DFT results

[PBEsol] RuPtNi2Al4 (P4mm), (110) surface, 10.6 Å film: surface energy γ = 1.78 J/m^2
[MACE-MPA-0 (machine-learned potential)] Nb(111) (#227), film 15.4 angstroms in thickness: surface energy γ = 2.00 J/m^2 [experiment: Nb (Im-3m): mean surface energy 2.1 J/m² (high temperature, printed temperature unit doubtful)]